Calculated properties

| Formula | Theory | Remark | Result |
|---|---|---|---|
| cubic Pt (100)/tetragonal Ag2ZnSnS4 (001) junction | r²SCAN+rVV10 | this method failed a lab check: work of separation | work of interfacial separation 1.58 J/m² |
| Fm-3m Pt(111) on Pm-3m HoHg(110), fit 4 | r²SCAN+rVV10 | - | work of interfacial separation 4.19 J/m²; shortest interatomic distance across the interface 2.55 angstrom; CPD 2.08 eV |
| orthorhombic TiGe2 (001)/rhombohedral Bi2Se3 (0001) junction | r²SCAN+rVV10 | - | shortest interatomic distance across the interface 2.70 angstrom; interfacial dipole -0.381 eV |
| Al0.25Ga0.75N/In0.0625Al0.125Ga0.8125N on GaN(10−10) | HSE06 with spin–orbit coupling | this method failed a lab check: barrier for holes | VBM of Al0.25Ga0.75N relative to In0.0625Al0.125Ga0.8125N -0.154 eV |
| CoSi2 (110)/single-layer PtSe2 contact | r²SCAN+rVV10 | - | work of adhesion W_adh for rigid separation 0.935 J/m²; interlayer distance 2.37 angstrom; contact work function 5.05 eV; change in vacuum level upon adsorption of the 2D material -0.121 eV |
| cubic YZn (100)/orthorhombic Sb2S3 (100) junction | r²SCAN+rVV10 | this method failed a lab check: work of separation | work of interfacial separation 3.57 J/m² |
| amorphous SiO2/HfO2 with a mixed-oxide dipole layer (75% Mo, 25% Al) | r²SCAN | a learned potential made the glass | V_th shift -0.079 V; thickness increase 3.91 angstrom; formation energy per cation from the crystalline oxide -0.041 eV |
| Fm-3m Rb2O(111) on Pm-3m BaSnO3(110) | r²SCAN+rVV10 with HSE06 band edges | - | VBM of Rb2O relative to BaSnO3 2.53 eV; CBM of Rb2O relative to BaSnO3 2.70 eV |